r²SCAN gives neutral selenium on the sulfur site (site 2 of 2) in ordered ZnS₀.₅Se₀.₅ (R3m) (32-atom supercell, referenced to the pure elements) a defect formation energy of 0.3 eV. LAK gives a neutral vacant zirconium site in ordered Zr₀.₂₅Ti₀.₇₅N (Pm3̄m) (32-atom supercell, referenced to the pure elements) (remark: doubtful: it includes the strain energy of another functional's geometry) a defect formation energy of 2.2 eV. WC gives a neutral vacant oxygen site (site 1 of 3) in ordered Hf₀.₂₅Zr₀.₇₅O₂ (Immm) (24-atom supercell, referenced to the pure elements) (remark: doubtful: it includes the strain energy of another functional's geometry) a defect formation energy of 6.9 eV. PBE gives a neutral vacant molybdenum site in MoAlB MAB phase (30-atom supercell, referenced to the pure elements) (remark: doubtful: it includes the strain energy of another functional's geometry) a defect formation energy of 2.6 eV. r²SCAN predicts that a neutral Si vacancy in SrSi2 (P4132) (24-atom cell, Sr-rich) has a defect formation energy of 0.5 eV. r²SCAN gives a neutral vacant niobium site in Hf₂ZrNbN₄ (Cmmm) (32-atom supercell, referenced to the pure elements) a defect formation energy of 0.7 eV. LDA gives a neutral Si vacancy (next to 1 C) in GeSiCSn (P3m1) (32-atom cell, from the pure elements) (remark: doubtful) a defect formation energy of 2.9 eV. LDA gives a neutral lithium interstitial defect in w-boron nitride (P6₃mc) (biaxially strained by +1.5% in the (0001) plane, supercell of 48 atoms, boron-rich) (remark: doubtful: it includes the strain energy of another functional's geometry) a defect formation energy of 6.6 eV. PBEsol gives a neutral native nitrogen interstitial in magnesium germanium nitride (R3m) (28-atom supercell, referenced to the pure elements) a defect formation energy of 2.7 eV. PBEsol gives a neutral vacant nitrogen site (next to 1 Al, 3 In and 2 Sc) in Sc₂In₃AlN₆ (Pm) (24-atom supercell, referenced to the pure elements) a defect formation energy of 2.6 eV. r²SCAN predicts that a neutral vacant zirconium site in ordered Zr₀.₅Ti₀.₅N (P4/mmm) (referenced to the elemental phases, 32 atoms per supercell, biaxial ε∥ = +1.5% in (001)) (remark: doubtful: it includes the strain energy of another functional's geometry) has a defect formation energy of 3.6 eV. r²SCAN+D4 predicts that a neutral vacant zinc site (site 1 of 2) in ordered Hg₀.₂₅Zn₀.₇₅S (P4̄m2) (32-atom supercell, +1.2% in-plane biaxial strain, (001)-oriented in the ordered crystal's frame, pure-element reservoirs) has a defect formation energy of 4.3 eV. SCAN gives neutral yttrium on the ruthenium site in YRu₂Si₂ (I4/mmm) (25-atom supercell, referenced to the pure elements) (remark: doubtful: it includes the strain energy of another functional's geometry) a defect formation energy of 3.3 eV. MACE-MPA-0 (machine-learned potential) predicts that a neutral Mo-on-Se antisite (next to 3 Mo) in NbMoSe4 (P-6m2) (24-atom cell, from the pure elements) (remark: doubtful: it includes the strain energy of another functional's geometry) has a defect formation energy of 3.5 eV. PBEsol predicts that a neutral vacant carbon site in ZrTaC₂ (R3̄m) (28-atom supercell, referenced to the pure elements) has a defect formation energy of 0.8 eV. PET-MAD-S 1.6 (machine-learned potential) gives a neutral vacant aluminum site in ZrTaAlC (P3̄m1) (32-atom supercell, referenced to the pure elements) a defect formation energy of 3.0 eV. PBEsol predicts that neutral iodine on the tin site in Cs₂SnBrI₅ (I4mm) (36-atom supercell, referenced to the pure elements) has a defect formation energy of 2.8 eV. PBE predicts that a neutral vacant silicon site in PtPd₃SiGe₃ (Pm) (32-atom supercell, referenced to the pure elements) has a defect formation energy of 1.2 eV. r²SCAN gives a neutral C vacancy in Hf5C2N3 (C2/m) (30-atom cell, from the pure elements) (remark: doubtful: it includes the strain energy of another functional's geometry) a defect formation energy of 2.2 eV. rVV10 predicts that a neutral vacant sulfur site (next to 3 Cr) in CrNbS₄ (P6̄m2) (24-atom supercell, referenced to the pure elements) (remark: doubtful: the reference from which the result counts may be unsound) has a defect formation energy of 1.9 eV. PET-OMAD-S (machine-learned potential) gives a neutral boron interstitial defect in ruthenium (Fm3̄m) (36-atom supercell, referenced to the pure elements) a defect formation energy of -0.1 eV. r²SCAN predicts that a neutral vacant gallium site in Be₃Ga (P6̄m2) (supercell of 48 atoms, under beryllium-rich conditions) (remark: doubtful: it includes the strain energy of another functional's geometry) has a defect formation energy of -0.7 eV. PBE+D3(BJ) predicts that a neutral Li interstitial in Al7Te10 (R32) (34-atom cell, Te-rich) (remark: doubtful: it includes the strain energy of another functional's geometry) has a defect formation energy of -0.7 eV. PBEsol gives a neutral vacant tantalum site in HfTaC₂ (R3̄m) (28-atom supercell, referenced to the pure elements) (remark: doubtful: it includes the strain energy of another functional's geometry) a defect formation energy of 6.6 eV.